TASK on r2SCAN geometries predicts that SnO$_{2}$ (P42/mnm) heavily doped with Cl to 1.1×10²¹ cm⁻³ (2.08% substitution of O) (periodic impurities in the neutral charge state, lattice vectors from r2SCAN before doping, defect point group C$_{2v}$, SOC off) (remark: not checked against measurements; another form is close in energy, and other methods may prefer it) has an E$_{F}$ − E$_{C}$ (rigid-band approximation, undoped host at the same electron concentration) of 1.210 eV and a rigid-band DOS at E$_{F}$ of the host at the same n-type carrier concentration of 1.8e+21 per eV per cm³.
r2SCAN+rVV10 gives a polar o-phase (Pca21) Hf$_{0.5}$Zr$_{0.5}$O$_{2}$ (010) film with 3 layers of metal ions and vacuum on both sides (polarization along the c axis, alternating Hf/Zr layers, bare surfaces) (remark: not checked against measurements; it may have no barrier to the lower form; only metastable) an average bond distance in metal layer 1 counting from the face with the higher vacuum energy of 2.046 Å, an average bond distance in metal layer 2 counting from the face with the higher vacuum energy of 2.137 Å and an average bond distance in metal layer 3 counting from the face with the higher vacuum energy of 2.078 Å.
PBE0-D3(BJ) on r2SCAN+rVV10 geometries gives the reaction Si-O + HCl → Si-Cl + H-O of one molecule with one Si-O bond in phosphosilicate glass with one P to eight Si (modelled as Si32P4O74) (at one 1.63 Å bond picked for a low product, with the attacked Si bonded to 4 O, and the leaving O to 2 Si at an angle of 137° to the bond) (remark: barely checked against measurements; the glass is a bond-switching model; probably about 0.2 eV too low, to judge by coupled cluster on molecules) an E$_{TS}$ (vs. free gas + empty glass) of 2.22 eV.
r2SCAN predicts that interstitial H near the a-Hf$_{0.5}$Zr$_{0.5}$O$_{2}$/a-SiO$_{2}$ interface (site in a-SiO$_{2}$ at 1.3 Å from interface no. 1, bound to 1 O in the +1 state and to 1 Si in the -1 state, Fermi energy at the a-Hf$_{0.5}$Zr$_{0.5}$O$_{2}$ valence band edge, vs. H$_{2}$ molecules) (remark: one site in one model; its depth differs with its charge; not checked against measurements) has a ΔH$_{f}$ (q = -1) of 3.46 eV.